Crystal, System, Theory, Remark, Result
isolated slab with 6 metal-atom layers built from bulk antipolar Pbca ZrO2 in the (100) orientation, "orientation referred to a 10.1 Å × 5.3 Å × 5.1 Å cell, in-plane strain εxx = εyy = +1.5%, uncovered faces", one-shot HSE06 on r²SCAN+rVV10 orbitals and geometries, this method missed its lab check; the k-mesh can miss a band edge, ionisation energy I from bulk Ev (mean of top and bottom faces) 8.62 eV
a free-standing (101) film of 8 cation layers cut from polar orthorhombic (Pca21) Hf0.5Zr0.5O2, "polar axis c, Hf and Zr in alternate planes, 1×2 cell, with 3 × (F⁻ added on the positive face and O replaced by F on the negative face) per 74 Å² cell", r²SCAN+rVV10, not checked against measurements; the k-mesh can miss a band edge, ionization energy I at the face with positive polarization charge 7.37 eV; VBM depth below the vacuum level of the negative polar face 7.05 eV; electron affinity (positive polarization face) 3.64 eV; electron affinity (EA) on the face with negative polarisation charge 3.32 eV; theoretical E_gap (counting any surface states) 3.73 eV
a free-standing (-101) film of 8 cation layers cut from monoclinic (P21/c) HfO2, "at -3% biaxial strain, bare", one-shot HSE06 on r²SCAN+rVV10 orbitals and geometries, not checked against measurements; the k-mesh can miss a band edge, ionization energy averaged over both surfaces 7.40 eV; Eea averaged over the two sides 1.80 eV; theoretical E_gap (counting any surface states) 5.60 eV